Mo₂NiP (P2₁/m, no. 11) | r2SCAN meta-GGA | formation enthalpy: -0.31 eV per atom
BaNd₂NiO₅ (Immm, no. 71) | r2SCAN meta-GGA | formation enthalpy: -2.94 eV per atom
Si₇C (P-43m, no. 215) | r2SCAN meta-GGA | formation enthalpy: 0.19 eV per atom
TiSnO₄ (P-42₁m, no. 113) | HSE06 hybrid DFT | formation enthalpy: -2.40 eV per atom
CsDyW2O8 (P2/c) | r²SCAN+rVV10 | formation enthalpy: -2.80 eV per atom
Li₂(BF₄)F (I4₁/amd, no. 141) | r2SCAN meta-GGA | formation enthalpy: -3.15 eV per atom
ordered Hg₀.₅Cd₀.₅O (C2/m, no. 12) | r2SCAN meta-GGA | formation enthalpy: -0.85 eV per atom
CsCl-type LuIr | r2SCAN meta-GGA | formation enthalpy: -1.01 eV per atom; vs expt.: formation enthalpy = -171 kJ/mol (298 K, high temperature calorimetry)
FeGa35N36 (P3m1) | r2SCAN meta-GGA | formation enthalpy: -0.63 eV per atom
Sr₃Bi₂Se₆ (Cmcm, no. 63) | HSE06+D3 | formation enthalpy: -1.44 eV per atom
pyrite-type ruthenium(IV) sulfide (Pa-3, no. 205) | r²SCAN+rVV10 | formation enthalpy: -0.74 eV per atom; vs expt.: formation enthalpy = -206 kJ/mol (298 K)
ZnSbO₃ (R3, no. 146) | r²SCAN+rVV10 | formation enthalpy: -1.46 eV per atom
CrSe₇F₄₈ (R-3, no. 148) | HSE06+D3 | formation enthalpy: -1.71 eV per atom
CaZn2Sb2 (P-3m1) | r2SCAN meta-GGA | formation enthalpy: -0.57 eV per atom
ScNbSi (P4/nmm, no. 129) | r2SCAN meta-GGA | formation enthalpy: -0.69 eV per atom
In6S7 (P21/m) | r2SCAN meta-GGA | formation enthalpy: -0.71 eV per atom
Bi₃InS₆ (R3m, no. 160) | r2SCAN meta-GGA | formation enthalpy: -0.48 eV per atom
Mg₃Nb₄O₁₂F₂ (R-3m, no. 166) | r2SCAN meta-GGA | formation enthalpy: -2.89 eV per atom
Sc₃Pb (I4/mmm, no. 139) | r2SCAN meta-GGA | formation enthalpy: -0.35 eV per atom
TiV₂O₄ (Cmmm, no. 65) | HSE06 hybrid DFT | formation enthalpy: -2.80 eV per atom
Y16Rh15As (Fm-3m) | r2SCAN meta-GGA | formation enthalpy: -0.88 eV per atom
GaNb₃O₉ (Pmc2₁, no. 26) | r2SCAN meta-GGA | formation enthalpy: -2.65 eV per atom
LaCoSi₃ (I4mm, no. 107) | r²SCAN+rVV10 | formation enthalpy: -0.64 eV per atom
ordered Mg₀.₉₃₇₅Cd₀.₀₆₂₅Se₀.₅S₀.₅ (Fmm2, no. 42) | r²SCANh | formation enthalpy: -1.53 eV per atom